Computed values

Crystal  Space group  Case  Theory  Remark  Result
Ni2Si  Pnma, orthorhombic  Co2Si prototype, b < a < c setting, [001] tensile loading, other stresses relaxed to zero  r²SCAN  -  minimum eigenvalue of the acoustic tensor at 17.5% tensile strain 13.1 GPa
Al3Ta  I4/mmm, tetragonal  D0₂₂, (110)[1-10] shear, other stress components relaxed  r²SCAN  past the first instability in r2SCAN  ρv² of the slowest elastic wave under 17.5% shear strain 19.0 GPa
Sn4Ni3  C2/m, monoclinic  Ni3Sn4-type structure, axes b < c < a, β = 105°, in shear on (001) along [010], other stresses relaxed  r²SCAN  -  ρv² of the slowest elastic wave under 16.3% shear strain 12.1 GPa
TaN  P-6m2, hexagonal  WC structure, sheared on the (11-20) plane in the [0001] direction, all other stresses zero  r²SCAN  -  ρv² of the slowest elastic wave under 14% shear strain 102.6 GPa
Pt  Fm-3m, cubic  under (110)[1-10] shear, all other stress components relaxed  r²SCAN  a lower, probably false magnetic state was set aside  ρv² of the slowest elastic wave under 3.5% shear strain 16.2 GPa
AlNi  Pm-3m, cubic  relaxed (110)[001] shear, constant hydrostatic P = 4 GPa, stress and strain measured from the pressurized state  r²SCAN  -  ρv² of the slowest elastic wave under 14% shear strain 18.6 GPa; ρv² of the slowest elastic wave under 17.5% shear strain 5.1 GPa
GeTe  R3m, rhombohedral  polar rhombohedral structure, in compression along [10-10], other stresses relaxed  r²SCAN  past the first instability in r2SCAN  ρv² of the softest acoustic phonon as q → 0 (compressive strain ε = 10%) -0.4 GPa; ρv² of the softest acoustic phonon as q → 0 (compressive strain ε = 16%) -3.0 GPa; ρv² of the softest acoustic phonon as q → 0 (compressive strain ε = 21%) -4.7 GPa
Ti2AlN  P63/mmc  MAX-phase structure, in tension along [10-10], other stresses relaxed  r²SCAN  -  minimum eigenvalue of the acoustic tensor at 17.5% tensile strain 18.0 GPa
ZnO  P6_3mc, hexagonal  wurtzite, (0001)[1-100] shear at a fixed hydrostatic pressure of 4 GPa, other stress components relaxed, stress and strain relative to the hydrostatic state  r²SCAN  -  ρv² of the slowest elastic wave under 28% shear strain 8.5 GPa